RPBE//rev-vdW-DF2 run on CH₃Br(a) → CH₃(a) + Br(a) on TiN(100)-N/Ti (remark: the reactant is unbound in this method, so this means little) finished: energy barrier for the surface reaction from the adsorbed initial state = 0.37 eV
transition-state theory on HSE06-D3(BJ)//r2SCAN+rVV10 run on amorphous Al₂O₃ with 7.2 OH/nm², reaction O-H* + Zr(NMe2)4 → O-Zr(NMe2)3* + HNMe2 (Zr(NMe2)4 = tetrakis(dimethylamido)zirconium), in-plane cell area 1.11 nm², pressure of the gas 10 Pa (remark: r2SCAN+rVV10 missed its lab check on sticking probabilities; crowded by its periodic images; one patch of a glass that a learned potential made; the slab has a lower form) finished: common logarithm of the rate coefficient for the reverse process (per second) at 250 °C = 4.9, log10 of the reactive sticking coefficient at 250 °C = 0.0
r2SCAN run on amorphous 1:1:2 indium-gallium-zinc oxide, O atom (bonded to 2 Ga and 1 Zn; 2.77 Å from the defect) at an O vacancy (charge 0; the missing O was bonded to 1 Ga and 2 Zn; nearest metals Ga at 1.5 Å, Zn at 1.6 Å, Zn at 2.0 Å, Zn at 3.5 Å and Zn at 3.6 Å) (remark: not checked against measurements; a learned potential made the glass; with the core hole its sign may differ) finished: initial-state O 1s core-level binding energy shift relative to the O average in the defect-free film = 0.08 eV, O 1s binding energy shift in the initial-state approximation, relative to the same atom without the defect = 0.02 eV
LC-ωPBE-D3(BJ)/SMD//B3LYP-D4 run on the aqueous cleavage of the Si-O bond of Si(OH)3-OGa(OH)2(H2O) (a cluster model of a silicate of Ga) by H3PO4, 3 further explicit waters, etchant at 1 mol/L, associative path (remark: this method missed its lab check; the metal has fewer neighbors than in many solids, so may react far more easily than its film; the metal may hold too few waters; forms with a further bridge, which can be much lower, were left out) finished: overall free-energy barrier ΔG‡ (25 °C, largest climb from the reactants or any earlier minimum) = 55.9 kJ/mol, log10 of the per-bond transition state theory rate in s⁻¹ at 25 °C in 1 M etchant = 3.0
r2SCAN run on In₂O₃ in the amorphous phase, O atom (bonded to 3 In; 3.09 Å from the defect) at an O vacancy (charge 0; the missing O was bonded to 4 In; nearest metals In at 1.6 Å, In at 1.8 Å, In at 2.2 Å, In at 2.5 Å and In at 3.6 Å) (remark: not checked against measurements; a learned potential made the glass; with the core hole its sign may differ) finished: initial-state O 1s core-level binding energy shift relative to the O average in the defect-free film = -0.49 eV, O 1s binding energy shift in the initial-state approximation, relative to the same atom without the defect = 0.22 eV
r2SCAN+rVV10 run on amorphous SiO2 with 4.1 OH per nm², reaction O-H* + O-Si(nPr)Cl2* → (O)2Si(nPr)Cl* + HCl (later ligand exchange; following O-H* + Si(nPr)Cl3 → O-Si(nPr)Cl2* + HCl; the grafted Si is bonded to one O of the surface), 1.45 nm² cell (remark: one patch of a glass that a learned potential made) finished: formed Si-O bond length in the final state (FS) = 1.66 Å, formed H-O bond length in the final state (FS) = 0.97 Å
r2SCAN+rVV10 run on Ru(0001), with a full layer of H in fcc hollows, band of the in-plane vibration of H bonded to three Ru (the higher in wavenumber of 2 such; 6 modes per cell), 1.0 nm² cell (remark: such values missed their lab check in r2SCAN+rVV10) finished: ω_harm (intensity-weighted mean) = 945 cm⁻¹, harmonic wavenumber after deuteration (H → D) = 669 cm⁻¹
r2SCAN run on single oxygen vacancy with an added NH unit near the amorphous Al₂O₃/amorphous InGaZnO₄ heterointerface, depth in a-Al₂O₃ = 2.0 Å, relative to interface 1 (remark: one site in one model; shallow levels aren't counted; a charge that is stable in HSE06 wasn't tried in r2SCAN) finished: equilibrium trap charge state with E_F at E_v of a-InGaZnO₄ = 1 e, stable charge state at the CBM of amorphous InGaZnO₄ = 0.00 e
harmonic transition-state theory on RPBE//rev-vdW-DF2 run on reaction Ti(Cp)* → Ti(cyclo[CCHCHCHCH])* + H* on Al-terminated Al3Ti(110) finished: log10 of the rate constant of the forward reaction in s⁻¹ at 200 °C = -6.2, log10 of the rate constant of the forward reaction in s⁻¹ at 300 °C = -3.0, log10 of the rate constant of the forward reaction in s⁻¹ at 400 °C = -0.7, 300 °C reverse rate constant per site at unit coverages, log10(k/s⁻¹) = 4.8
RPBE//rev-vdW-DF2 run on the reaction CHCHCCCHCHC* → CCHCHC* + CHCHC* on Ir(211) (remark: not checked against measurements) finished: reaction energy at infinite separation of the adsorbed species = -0.84 eV
PBEsol on HSE06 geometries run on AlN (aluminum nitride), As_N defect, +3 charge state, S = 1/2, symmetry close to C1 finished: total aluminum spin population = 0.16 electrons, total arsenic spin population = 0.44 electrons, total nitrogen spin population = 0.40 electrons
LAK run on BaPt2Ga2 (P21/c), r2SCAN structure, axes b < c < a finished: average Fermi velocity = 4.15 ×10⁵ m/s